Simulation summary

[r2SCAN] Al3LaSrO7 in No. 35: mass per unit volume = 4.27 g/cm^3, E_compound − E_competing phases = 2 meV atom⁻¹, cohesive energy (E_coh) = 6.48 eV/atom
[r2SCAN] Al3Zn5Y2 in No. 72: mass per unit volume = 5.36 g/cm^3, E_compound − E_competing phases = 28 meV atom⁻¹, cohesive energy (E_coh) = 3.05 eV/atom, electronic DOS g(EF) = 0.33 per eV per atom
[r2SCAN+rVV10] LaIn4 in Cmmm: mass per unit volume = 7.52 g/cm^3, E_compound − E_competing phases = 21 meV atom⁻¹, cohesive energy (E_coh) = 3.43 eV/atom, electronic DOS g(EF) = 0.41 per eV per atom
[r2SCAN+rVV10] In4HgTe2Se in No. 8: mass per unit volume = 6.14 g/cm^3, E_compound − E_competing phases = 118 meV atom⁻¹, cohesive energy (E_coh) = 2.65 eV/atom
[r2SCAN] RhNb8 in No. 148: mass per unit volume = 8.95 g/cm^3, E_compound − E_competing phases = 22 meV atom⁻¹, cohesive energy (E_coh) = 6.46 eV/atom, electronic DOS g(EF) = 0.84 per eV per atom
[r2SCAN] AuBaO2 in No. 12: mass per unit volume = 8.42 g/cm^3, E_compound − E_competing phases = 54 meV atom⁻¹, cohesive energy (E_coh) = 4.42 eV/atom
[r2SCAN] NbCaB4 in No. 55: mass per unit volume = 4.40 g/cm^3, E_compound − E_competing phases = 185 meV atom⁻¹, cohesive energy (E_coh) = 5.94 eV/atom, electronic DOS g(EF) = 0.36 per eV per atom
[r2SCAN] HeTa54 in No. 115, non-spin-polarized: mass per unit volume = 16.56 g/cm^3, cohesive energy (E_coh) = 7.75 eV/atom, electronic DOS g(EF) = 1.145 per eV per atom
[r2SCAN+rVV10] MoTe6O6F30 in No. 2: mass per unit volume = 4.44 g/cm^3, E_compound − E_competing phases = 15 meV atom⁻¹, cohesive energy (E_coh) = 3.59 eV/atom
[r2SCAN] CuGa15Si16O48 in P31m: mass per unit volume = 4.24 g/cm^3, E_compound − E_competing phases = 109 meV atom⁻¹, cohesive energy (E_coh) = 5.63 eV/atom
[r2SCAN+rVV10] Ba2Sb2S5 in No. 29: mass per unit volume = 4.38 g/cm^3, E_compound − E_competing phases = 30 meV atom⁻¹, cohesive energy (E_coh) = 4.15 eV/atom
[r2SCAN] SiO2 in Pm-3m: mass per unit volume = 1.42 g/cm^3, E_compound − E_competing phases = 25 meV atom⁻¹, cohesive energy (E_coh) = 6.45 eV/atom; vs experiment: SiO2 (hexagonal quartz-like): density = 2.65 g/cm³; SiO2 (phase not stated): cohesive energy = 1864.9 kJ/mol (enthalpy of atomisation at 298 K)
[r2SCAN+U] NbMnCa2O6 in No. 2: mass per unit volume = 4.60 g/cm^3
[r2SCAN] Zn3Rh2Li in No. 65: mass per unit volume = 8.45 g/cm^3, E_compound − E_competing phases = 13 meV atom⁻¹, cohesive energy (E_coh) = 3.27 eV/atom, electronic DOS g(EF) = 0.25 per eV per atom
[r2SCAN+rVV10] HgMgSe2 in No. 115: mass per unit volume = 5.80 g/cm^3, E_compound − E_competing phases = 34 meV atom⁻¹, cohesive energy (E_coh) = 2.81 eV/atom
[r2SCAN+rVV10] Mg12CTe8Se4 in No. 1, non-spin-polarized: mass per unit volume = 3.74 g/cm^3, cohesive energy (E_coh) = 3.32 eV/atom
[r2SCAN] TaGdSi in No. 129: mass per unit volume = 9.64 g/cm^3, E_compound − E_competing phases = -21 meV atom⁻¹, cohesive energy (E_coh) = 6.19 eV/atom, electronic DOS g(EF) = 0.25 per eV per atom
[r2SCAN] Cu3AsSe3S in No. 8: mass per unit volume = 5.40 g/cm^3, E_compound − E_competing phases = 13 meV atom⁻¹, cohesive energy (E_coh) = 3.35 eV/atom, electronic DOS g(EF) = 0.20 per eV per atom
[r2SCAN] VOCl in No. 59: mass per unit volume = 3.34 g/cm^3, E_compound − E_competing phases = -12 meV atom⁻¹, cohesive energy (E_coh) = 5.16 eV/atom; vs experiment: density = 3.44 g/cm³ (FeOCl type, 298 K, pycnometer)
[r2SCAN+rVV10] B2 CdCa: mass per unit volume = 4.64 g/cm^3, cohesive energy (E_coh) = 2.14 eV/atom, electronic DOS g(EF) = 0.583 per eV per atom
[PBEsol] Ti4NiAg in P4/mmm: mass per unit volume = 6.44 g/cm^3, E_compound − E_competing phases = 0 meV atom⁻¹, electronic DOS g(EF) = 0.69 per eV per atom
[r2SCAN] AlFe8 in No. 148: mass per unit volume = 7.40 g/cm^3, E_compound − E_competing phases = 1 meV atom⁻¹, cohesive energy (E_coh) = 4.64 eV/atom, electronic DOS g(EF) = 0.50 per eV per atom
[r2SCAN] Ti2SiAs3 in No. 115: mass per unit volume = 5.98 g/cm^3, E_compound − E_competing phases = 77 meV atom⁻¹, cohesive energy (E_coh) = 4.45 eV/atom, electronic DOS g(EF) = 0.29 per eV per atom
[r2SCAN+rVV10] L21 ZnCo2Ge: mass per unit volume = 9.32 g/cm^3, E_compound − E_competing phases = 39 meV atom⁻¹, cohesive energy (E_coh) = 3.99 eV/atom, electronic DOS g(EF) = 0.33 per eV per atom
[r2SCAN+rVV10] ZnDyCsSe3 in No. 63: mass per unit volume = 5.61 g/cm^3, E_compound − E_competing phases = -27 meV atom⁻¹; vs experiment: density = 5.59 g/cm³ (orthorhombic, 153 K, X-ray density)
[r2SCAN] In5As3S3 in No. 25: mass per unit volume = 4.72 g/cm^3, E_compound − E_competing phases = 43 meV atom⁻¹, cohesive energy (E_coh) = 3.19 eV/atom
[r2SCAN] Cs2TeO4 in Pnma: mass per unit volume = 4.54 g/cm^3, E_compound − E_competing phases = -114 meV atom⁻¹, cohesive energy (E_coh) = 3.67 eV/atom
[r2SCAN] Zn11La in No. 141: mass per unit volume = 7.53 g/cm^3, E_compound − E_competing phases = -2 meV atom⁻¹, cohesive energy (E_coh) = 1.94 eV/atom, electronic DOS g(EF) = 0.25 per eV per atom; vs experiment: density = 7.27 g/cm³ (BaCd11 type, X-ray density, X-ray powder diffraction)
[r2SCAN] CaHfB2O6 in No. 148: mass per unit volume = 4.97 g/cm^3, E_compound − E_competing phases = -2 meV atom⁻¹, cohesive energy (E_coh) = 6.98 eV/atom
[r2SCAN] Ag2HgSiSe4 in Pmn21: mass per unit volume = 6.12 g/cm^3, E_compound − E_competing phases = 5 meV atom⁻¹, cohesive energy (E_coh) = 2.95 eV/atom
[r2SCAN] ScAsS in No. 62: mass per unit volume = 4.62 g/cm^3, E_compound − E_competing phases = 55 meV atom⁻¹, cohesive energy (E_coh) = 4.80 eV/atom, electronic DOS g(EF) = 0.01 per eV per atom
[r2SCAN] Ga6Co3Fe3Zr in No. 2: mass per unit volume = 8.01 g/cm^3, E_compound − E_competing phases = 36 meV atom⁻¹, cohesive energy (E_coh) = 4.20 eV/atom, electronic DOS g(EF) = 0.54 per eV per atom